Calculated properties

- BaMg2Ti2O7 in Imm2, (010) surface, ending in half a plane of BaO over TiO2, from the bulk band edges: HSE06 ionisation energy 5.29 eV
- Ga2AlSb3 (001) in I-4m2, no. 119, terminated by a half-occupied layer of Ga over Sb and Al, from the bulk band edges: r2SCAN+rVV10 ionisation energy 4.60 eV
- Ba3Sc4O9 (01-12) in R-3m, no. 166, terminated by O over Ba, from the bulk band edges: HSE06 ionisation energy 5.08 eV
- Ba2ZnTeO6 in Fm-3m, (100) surface, ending in O over 2 Ba, from the bulk band edges: r2SCAN ionisation energy 3.97 eV
- CaNi2O3(O2) in Pmmn, no. 59, (011)-oriented surface, terminated by O over O (out of NiO) and Ca, from the bulk band edges: HSE06 ionisation energy 6.67 eV
- Ba2CaB6O12 in R-3c, (10-14) surface, ending in O (out of BaO) over Ba (out of BaO) and B, from the bulk band edges: HSE06 ionisation energy 7.87 eV
- Sr3MoO6 in R-3, (11-20) surface, ending in SrO (out of SrO2) over SrO2, 2 O, 2 Mo, 2 O, SrO2, SrO2 and 2 Sr, from the bulk band edges: HSE06 ionisation energy 5.75 eV
- Ag2InGaS4 (110) in I-4, no. 82, terminated by S over AgIn, from the bulk band edges: r2SCAN ionisation energy 5.97 eV
- AgGaO2 in Pna21, (110) surface, ending in Ag over Ag and O, from the bulk band edges: HSE06 ionisation energy 6.37 eV
- Cs2TaCl6 (110) in Fm-3m, no. 225, terminated by 2 Cl over Cs2TaCl2, from the bulk band edges: r2SCAN+rVV10 ionisation energy 4.36 eV
- akimotoite (MgSiO3) in R-3, no. 148, (01-12)-oriented surface, terminated by O over O and Mg, from the bulk band edges: r2SCAN ionisation energy 7.17 eV
- BaCa2Se3 in P-3m1, (10-10) surface, ending in half a plane of BaSe over CaSe, from the bulk band edges: HSE06 ionisation energy 4.69 eV
- MgHgTe2 (01-18) in R3m, no. 160, terminated by MgTe (out of MgHgTe2) over MgHgTe2, from the bulk band edges: HSE06 ionisation energy 5.88 eV
- Cs3HgBr5 (011) in Pnma, no. 62, terminated by Br over Br and Hg, from the bulk band edges: r2SCAN+rVV10 ionisation energy 6.75 eV
- C14H18Cu2N2O14 (1-10) in P-1, no. 2, terminated by O (out of CO) over H (out of 3 H), a half-occupied layer of H, a half-occupied layer of O, a half-occupied layer of C, a half-occupied layer of O, a half-occupied layer of H, 2 H (out of 3 H), CO, C (out of CO) and C2H2, from the bulk band edges: HSE06 ionisation energy 8.03 eV
- SrGa2Se4 (001) in Cccm, no. 66, terminated by a half-occupied layer of Sr over Se, from the bulk band edges: HSE06 ionisation energy 4.74 eV
- ScInW2O8 (0001) in P-3m1, no. 164, terminated by a half-occupied layer of In over O, from the bulk band edges: r2SCAN+U ionisation energy 7.27 eV
- Sc3GaO6 (10-11) in R-3, no. 148, terminated by a half-occupied layer of Sc over O and ScO2, from the bulk band edges: HSE06 ionisation energy 6.70 eV
- RbNb4Br11 (001) in Pmma, no. 51, terminated by a half-occupied layer of Rb over Br, from the bulk band edges: r2SCAN+rVV10 ionisation energy 4.37 eV
- spinel Ni2GeO4 (100), terminated by a half-occupied layer of Ni2O4 over Ge, from the bulk band edges: r2SCAN+U ionisation energy 7.51 eV
- Sr3Ga2O6 (101) in I4/mmm, no. 139, terminated by GaO over O, from the bulk band edges: HSE06 ionisation energy 5.47 eV
- CuSeO4·5H2O (001) in P-1, no. 2, terminated by a half-occupied layer of Cu over O, from the bulk band edges: HSE06 ionisation energy 8.14 eV
- Y2MoO6 (110) in P4_2/mnm, no. 136, terminated by O over 2 O, from the bulk band edges: HSE06 ionisation energy 7.55 eV
- HgBeSe2 (101) in I-42d, no. 122, terminated by a half-occupied layer of Se over Hg, from the bulk band edges: r2SCAN ionisation energy 6.22 eV
- K2NaCo(CN)6 (001) in P2_1/c, no. 14, terminated by N over K and C, from the bulk band edges: r2SCAN ionisation energy 7.12 eV
- Ca2ZnN2 (101) in I4/mmm, no. 139, terminated by Ca over N, from the bulk band edges: r2SCAN ionisation energy 2.06 eV
- SrZnCr(PO4)2 in P-1, (-111) surface, ending in Zn (out of ZnO) over O (out of ZnO) and O, from the bulk band edges: HSE06 ionisation energy 5.32 eV
- BiAs3S6 (001) in P2_1/m, no. 11, terminated by S over As and S, from the bulk band edges: r2SCAN+rVV10 ionisation energy 5.35 eV
- SrZn2N2 (10-10) in P-3m1, no. 164, terminated by a half-occupied layer of Sr over ZnN, from the bulk band edges: r2SCAN (remark: The ionisation energy lies outside the usual range, so it may be wrong) ionisation energy 1.61 eV
- MoTe2 (0001) in P-6m2, no. 187, terminated by Te over Mo, from the bulk band edges: r2SCAN+rVV10 ionisation energy 5.05 eV [measured: MoTe2 (P63/mmc): ionisation energy 4.9 eV ((0001) face, photoemission)]
- Y7ScO12 (001) in C2/c, no. 15, terminated by Y over Y2O6, from the bulk band edges: r2SCAN ionisation energy 4.94 eV
- Sr3Ge2As4 (010) in P2_1/c, no. 14, terminated by Sr2As over As, from the bulk band edges: r2SCAN+rVV10 ionisation energy 4.13 eV